Computed values

Within r2SCAN+rVV10, ReFr2Cl6 in Fm-3m is found to have an average partial charge on francium by Bader partitioning of 0.89 e, an average partial charge on rhenium by Bader partitioning of 1.82 e and an average partial charge on chlorine by Bader partitioning of -0.60 e. Co5Mg2SiB2 in P4/mbm was studied in r2SCAN, where its volume per atom equals 10 Å3/atom. rock-salt AgCl in Fm-3m was studied in r2SCAN shifted to the HSE06 gap, where its absorption coefficient at 589 nm from direct transitions equals 0.00 per μm and its photovoltaic efficiency limit of a 0.5 μm film from direct optical transitions equals 0.0 %. Rb2LiIrH6 in P-3m1 was studied in r2SCAN, where its shortest Ir–H bond length equals 1.68 Å, its shortest Li–H bond length equals 2.03 Å and its shortest Rb–H bond length equals 2.98 Å. Y2TbTl3Te6 in C2/m was studied in r2SCAN+rVV10, where its formation energy per atom equals -1.2 eV/atom. Within r2SCAN, ZnRu2Ge in Fm-3m is found to have a volume per atom of 13 Å3/atom. Pb2CsIF4 in P4/mmm was studied in r2SCAN with spin–orbit coupling, where its hole-band spin splitting equals 0.00 meV, its coefficient α of the SOC-induced valence-band spin splitting equals 0.00 eV Å, its conduction-band spin splitting equals 0.00 meV and its conduction band spin splitting parameter α_c equals 0.00 eV Å. Within r2SCAN+rVV10, AgFr2PS4 in P-1 is found to have a V_zz(Ag) of 10.2 ×10²¹ V/m², an EFG asymmetry parameter η at the Ag site of 0.51, a V_zz(P) of -1.01 ×10²¹ V/m² and an EFG asymmetry parameter η at the P site of 0.78.